Calculated properties

Compound & Case & Theory & Remark & Result \\
\hline
CH$_{3}$CH$_{2}$CH$_{2}$C adsorbate on the aluminum-terminated (001) face of θ-CuAl$_{2}$ & - & RPBE//rev-vdW-DF2 & the same calculation in rev-vdW-DF2 missed its lab check & reaction energy of formation from gaseous CH$_{4}$ and gaseous H$_{2}$ 3.61 eV \\
molecular O$_{2}$ trapped interstitially in an amorphous In/Ga/Zn oxide, In:Ga:Zn = 2:1:1 & at a site beside a void where it rests at charge 0 as a triplet O2 molecule, with O bonded to In at 2.54 Å, In at 2.57 Å, and O bonded to no metal, Fermi level at the conduction band minimum, against O2 gas & HISS & a learned potential made the glass; not checked against measurements, and a related check on crystals missed; without dispersion; one site in one model; includes a lasting rearrangement of the glass & defect formation energy, q = -2 -0.98 eV \\
SiH$_{3}$ on Co/Si-terminated CoSi$_{2}$(110) & - & optB88-vdW//rev-vdW-DF2 & the same calculation in rev-vdW-DF2 missed its lab check & reaction energy of formation from gaseous SiH$_{4}$ and gaseous H$_{2}$ -0.95 eV \\
fluorine incorporated in place of oxygen in an amorphous In-Zn-O network (In-to-Zn ratio of 5 to 1) & at an O site originally bonded to Zn at 1.86 Å, Zn at 1.98 Å, In at 2.04 Å, Fermi level at the conduction band minimum, against ½F2 and ½O2 & HSE06 (relaxed in HSE06) & a learned potential made the glass; not checked against measurements; one site in one model; the ion has left its site, so it's more like an interstitial near a neutral vacancy; includes a lasting rearrangement of the glass & defect formation energy, q = -1 -0.28 eV \\
SiF$_{2}$I* on Si-terminated t-MoSi$_{2}$(112) & - & RPBE//rev-vdW-DF2 & the same calculation in rev-vdW-DF2 missed its lab check; some starts fell apart, so it may be short-lived & formation energy (gas-phase reference states: HF, SiH$_{4}$, HI, H$_{2}$) -3.33 eV \\
SiHOCH(CH3)2 adsorbed on Si-terminated C54-TiSi2(111) & - & RPBE//rev-vdW-DF2 & the same calculation in rev-vdW-DF2 missed its lab check & formation energy (gas-phase reference states: CH$_{4}$, H$_{2}$O, SiH$_{4}$, H$_{2}$) 2.01 eV \\
Mo(111) with adsorbed CH$_{3}$CO & - & RPBE//rev-vdW-DF2 & the same calculation in rev-vdW-DF2 missed its lab check & formation energy taking CH$_{4}$(g), H$_{2}$O(g) and H$_{2}$(g) as reference states 2.06 eV \\
TiCpNCl3 adsorbed on N/Ti-terminated TiN(100) & - & RPBE//rev-vdW-DF2 & the same calculation in rev-vdW-DF2 missed its lab check & energy of formation from Ti(s), CH$_{4}$(g), HCl(g), NH$_{3}$(g) and H$_{2}$(g) 1.37 eV \\
RuO adsorbed on Ru(10-15) & - & r²SCAN+rVV10//rev-vdW-DF2 & the same calculation in rev-vdW-DF2 missed its lab check & formation energy w.r.t. Ru(s) + H$_{2}$O(g) + H$_{2}$(g) -0.39 eV \\
EtCp adsorbed on Co(0001) & - & rev-vdW-DF2 & this method missed its lab check & reaction energy of formation from gaseous CH$_{4}$ and gaseous H$_{2}$ 5.29 eV \\
nitrogen incorporated in place of oxygen in an amorphous In-Ga-O network (In-to-Ga ratio of 1 to 5) & at an O site originally bonded to Ga at 1.87 Å, Ga at 1.94 Å, In at 2.16 Å, Fermi level at the conduction band minimum, against ½N2 and ½O2 & HSE06 (relaxed in HSE06) & a learned potential made the glass; not checked against measurements, and a related check on crystals missed; one site in one model & defect formation energy, q = 0 4.52 eV; defect formation energy, q = -1 2.86 eV \\
substitutional F at the O site in a-InGaZnO with In:Ga:Zn = 1:4:1 & at an O site originally bonded to Ga at 1.85 Å, Ga at 1.90 Å, Ga at 2.13 Å, Zn at 2.20 Å, Fermi level at the conduction band minimum, against ½F2 and ½O2 & HSE06 (relaxed in HSE06) & a learned potential made the glass; not checked against measurements; one site in one model & defect formation energy, q = +1 -0.44 eV; defect formation energy, q = -1 0.77 eV \\